Task: estimate the r²SCAN result for Sr8LaHf3V6O27 (P-31m) (remark: the magnetic order is undecided).
Answer: net spin moment 0.00 μB per atom

Task: estimate the r²SCAN result for rhombohedral Sc6IrO12 (R-3, rhombohedral).
Answer: net spin moment 0.00 μB per atom

Q: What does r²SCAN give for hexagonal Na3BaCa3 (P-6m2, hexagonal)?
A: The net spin moment is 0.00 μB per atom.

Task: estimate the r²SCAN+rVV10 result for tetragonal ThSnN (P4/nmm, tetragonal).
Answer: net spin moment 0.00 μB per atom

Task: estimate the HSE result for tetragonal lead(II) zirconate (P4/nmm, tetragonal).
Answer: net spin moment 0.00 μB per atom

Task: estimate the r²SCAN result for monoclinic TiNb3 (P2/m, monoclinic).
Answer: net spin moment 0.00 μB per atom

Q: What does r²SCAN give for orthorhombic BaSr3Sc2Ga2O10 (Ama2, orthorhombic)?
A: The net spin moment is 0.00 μB per atom.

Q: What does r²SCAN give for hexagonal Li2Rh (P6/mmm, hexagonal)?
A: The net spin moment is 0.00 μB per atom.

Task: estimate the r²SCAN+rVV10 result for Ge2SiI6 (R-3).
Answer: net spin moment 0.00 μB per atom

Q: What does r²SCAN give for L12 PtAu3 (Pm-3m)?
A: The net spin moment is 0.00 μB per atom.

Task: estimate the r²SCAN result for trigonal NiFe2Al2Te3 (P-3m1, trigonal).
Answer: net spin moment 0.00 μB per atom

Q: What does r²SCAN give for orthorhombic LaYSb2Se6 (Pmn2_1, orthorhombic)?
A: The net spin moment is 0.00 μB per atom.

Q: What does r²SCAN give for hexagonal PbY4Si3O13 (P6_3, hexagonal)?
A: The net spin moment is 0.00 μB per atom.

Task: estimate the HSE result for monoclinic Al6TeO12 (C2/m, monoclinic).
Answer: net spin moment 0.00 μB per atom

Task: estimate the r²SCAN+rVV10 result for La5GaSe4 (I4/m).
Answer: net spin moment 0.00 μB per atom

Q: What does r²SCAN give for rhombohedral ScSbSe3 (R3m, rhombohedral)?
A: The net spin moment is 0.00 μB per atom.

Task: estimate the r²SCAN result for rhombohedral Li4Mg2GaAl (R3m, rhombohedral).
Answer: net spin moment 0.00 μB per atom

Task: estimate the r²SCAN+rVV10 result for rhombohedral triberyllium diphosphide (R32, rhombohedral).
Answer: net spin moment 0.00 μB per atom

Task: estimate the r²SCAN result for orthorhombic Co3BeSi4 (Immm, orthorhombic).
Answer: net spin moment 0.00 μB per atom

Q: What does vdW-DF3-opt2 give for orthorhombic LiBaInS3 (Cmcm, orthorhombic)?
A: The net spin moment is 0.00 μB per atom.

Q: What does r²SCAN+rVV10 give for cubic CaY6Bi2MgSe6 (Fm-3m, cubic)?
A: The net spin moment is 0.00 μB per atom.

Task: estimate the r²SCANh result for monoclinic LiMg2InSb4 (Pc, monoclinic).
Answer: net spin moment 0.00 μB per atom

Q: What does HSE give for cubic perovskite strontium metasilicate?
A: The net spin moment is 0.00 μB per atom.

Q: What does r²SCAN give for monoclinic LiSc2O3 (C2/m, monoclinic)?
A: The net spin moment is 0.00 μB per atom.

Q: What does r²SCAN give for orthorhombic Ga6GeAs4Se5 (Imm2, orthorhombic)?
A: The net spin moment is 0.00 μB per atom.

Task: estimate the HSE result for trigonal Mg2BeP2 (P3m1, trigonal).
Answer: net spin moment 0.00 μB per atom

Task: estimate the r²SCAN+rVV10 result for tetragonal Hg3ZnS4 (I-42m, tetragonal).
Answer: net spin moment 0.00 μB per atom

Q: What does HSE give for Sr2TiTa2MoO12 (P3)?
A: The net spin moment is 0.00 μB per atom.

Q: What does r²SCAN+rVV10 give for orthorhombic Ba2ZnSe3 (Pnma, orthorhombic)?
A: The net spin moment is 0.00 μB per atom.

Q: What does r²SCAN+rVV10 give for Cu3Ta7O19 (P63/m)?
A: The net spin moment is 0.00 μB per atom.

Q: What does r²SCAN+rVV10 give for cubic Cs2PtSe12 (P2_13, cubic)?
A: The net spin moment is 0.00 μB per atom.

Q: What does r²SCAN give for rhombohedral MoSiC2 (R3m, rhombohedral)?
A: The net spin moment is 0.00 μB per atom.